Q: What does ωB97X-D3(BJ) give for the gas-phase reaction MoO2Br2 + SiH(OSiH3)3 → MoH(O)2Br + SiBr(OSiH3)3 (second reactant: a molecular model of a hydride; surface modeled: silica)?
A: The reaction entropy ΔS_r (298 K, 1 bar) is 19.0 J/(mol K) and the ΔZPE_rxn is -4.4 kJ mol⁻¹.

Task: estimate the ωB97X-D3(BJ) result for the gas-phase reaction Si(CH3)3(N(CH3)2) + Si(OOH)(OSiH3)3 → Si(CH3)3(OOSi(OSiH3)3) + HN(CH3)2 (second reactant: a molecular model of a hydroperoxide; surface modeled: silica).
Answer: reaction entropy ΔS_r (298 K, 1 bar) -25.6 J/(mol K) and ΔZPE_rxn 2.0 kJ mol⁻¹

Task: estimate the ωB97X-D3(BJ) result for the reaction of InF3 with HI to form InF2I and HF in the gas phase.
Answer: reaction entropy ΔS_r (298 K, 1 bar) 2.6 J/(mol K) and ΔZPE_rxn 7.3 kJ mol⁻¹

Task: estimate the ωB97X-D3(BJ) result for the gas-phase silylation TiF4 + Si2H6 → Ti(SiH3)F3 + SiH3F.
Answer: reaction entropy ΔS_r (298 K, 1 bar) 21.7 J/(mol K) and ΔZPE_rxn 0.4 kJ mol⁻¹

Q: What does ωB97X-D3(BJ) give for the insertion reaction MoCl5 + SiCl2 → Mo(SiCl3)Cl4 in the gas phase?
A: The reaction entropy ΔS_r (298 K, 1 bar) is -181.8 J/(mol K) and the ΔZPE_rxn is 6.7 kJ mol⁻¹.

Task: estimate the ωB97X-D3(BJ) result for vapor-phase H2 addition to MoO2I2 producing MoH(O)(OH)I2.
Answer: reaction entropy ΔS_r (298 K, 1 bar) -106.8 J/(mol K) and ΔZPE_rxn 21.2 kJ mol⁻¹

Task: estimate the ωB97X-D3(BJ) result for the gas-phase abstraction Cu(acac)2 + H → Cu(CH3C(O)CHC(CH2)O)(acac) + H2 (acac: acetylacetonate).
Answer: reaction entropy ΔS_r (298 K, 1 bar) 27.7 J/(mol K) and ΔZPE_rxn -8.4 kJ mol⁻¹

Task: estimate the ωB97X-D3(BJ) result for the gas-phase reaction SiCl(CH3)3 + SiH(NH2)3 → SiH(CH3)3 + SiCl(NH2)3 (second reactant: a molecular model of a hydride on nitride; surface modeled: silicon nitride).
Answer: reaction entropy ΔS_r (298 K, 1 bar) 0.2 J/(mol K) and ΔZPE_rxn -0.2 kJ mol⁻¹

Task: estimate the ωB97X-D3(BJ) result for the gas-phase reaction Hf(CH3O)(MeCp)2(CH3) + Si(OH)(NH2)3 → Hf(OSi(NH2)3)(CH3O)(MeCp)2 + CH4 (second reactant: a molecular model of a silanol on nitride; surface modeled: silicon nitride).
Answer: reaction entropy ΔS_r (298 K, 1 bar) -55.9 J/(mol K) and ΔZPE_rxn -0.4 kJ mol⁻¹

Q: What does ωB97X-D3(BJ) give for gas-phase ligand exchange between SiCl4 and SiH2I2 to form SiCl3I and SiH2ClI?
A: The reaction entropy ΔS_r (298 K, 1 bar) is 18.8 J/(mol K) and the ΔZPE_rxn is 0.1 kJ mol⁻¹.

Q: What does ωB97X-D3(BJ) give for the gas-phase abstraction Ru(CH2CHCHCH2)(PhEt) + OH → Ru(cyclo[C(CH2CH2)CHCHCHCHCH])(CH2CHCHCH2) + H2O (PhEt: ethylbenzene)?
A: The reaction entropy ΔS_r (298 K, 1 bar) is 10.2 J/(mol K) and the ΔZPE_rxn is -5.6 kJ mol⁻¹.

Q: What does ωB97X-D3(BJ) give for the gas-phase abstraction Ir(EtCp)(chd) + CH3 → Ir(cyclo[C(CH2CH2)CHCHCHCH])(chd) + CH4 (chd: 1,3-cyclohexadiene)?
A: The reaction entropy ΔS_r (298 K, 1 bar) is -1.3 J/(mol K) and the ΔZPE_rxn is 0.2 kJ mol⁻¹.

Task: estimate the ωB97X-D3(BJ) result for vapor-phase CH3OH addition to MoOCl4 producing Mo(CH3O)(OH)Cl4.
Answer: reaction entropy ΔS_r (298 K, 1 bar) -152.3 J/(mol K) and ΔZPE_rxn 3.7 kJ mol⁻¹

Q: What does ωB97X-D3(BJ) give for the gas-phase reaction MoOF4 + SiF(OH)(OSiH3)2 → MoO(OSiF(OSiH3)2)F3 + HF (second reactant: a molecular model of a silanol beside a fluoride; surface modeled: silica) (remark: the new group bends back onto the metal, which a surface may not allow)?
A: The reaction entropy ΔS_r (298 K, 1 bar) is -65.5 J/(mol K) and the ΔZPE_rxn is -1.5 kJ mol⁻¹.

Q: What does ωB97X-D3(BJ) give for the gas-phase protolysis Ga(CH3)3 + CH3OH → Ga(CH3O)(CH3)2 + CH4?
A: The reaction entropy ΔS_r (298 K, 1 bar) is -20.9 J/(mol K) and the ΔZPE_rxn is 0.4 kJ mol⁻¹.

Q: What does ωB97X-D3(BJ) give for the gas-phase reaction MoCl5 + cyclo[OSiH2OSiH2] → Mo(OSiH2OSiH2Cl)Cl4 (second reactant: a molecular model of a siloxane ring of two Si; surface modeled: silica)?
A: The reaction entropy ΔS_r (298 K, 1 bar) is -148.7 J/(mol K) and the ΔZPE_rxn is 3.9 kJ mol⁻¹.